1. trigonal Ga2NP (P3m1, No. 156), fixed Al2NP cell: SCAN density of states within about 0.2 eV of the Fermi level 0.065 states/eV per atom
2. SnCuPF (P4/mmm): DFT (PBE) density of states within about 0.2 eV of the Fermi level 0.153 states/eV per atom, mean Fermi velocity 11.66 10⁵ m/s, shear modulus (Hill average) 35.22 GPa, Young's modulus (Hill average) 89.80 GPa, elastic constant C11 90.75 GPa, elastic constant C12 30.49 GPa
3. hexagonal Ga3PAs2 (P6_3mc, No. 186): DFT (PBE) density 4.749 g/cm³, mean distance to the nearest neighbour 2.435 Å, lattice constant a 3.993 Å, lattice constant c 19.75 Å
4. rhombohedral NaScH2F2 (R3m, No. 160): rev-vdW-DF2 volume 11.8 Å³ per atom